First-principles data

## CH3CH2I on F-precovered Mo(110) (10.7 F/nm²), surface cell area 1.12 nm²
rev-vdW-DF2 results
remark: the layer has a lower arrangement that the search missed
shortest I–Mo bond length between adsorbate and surface: 2.90 Å
longest carbon-hydrogen bond length in the adsorbate: 1.10 Å
C–C bond length in the adsorbate: 1.50 Å
intra-adsorbate C–I bond length: 2.28 Å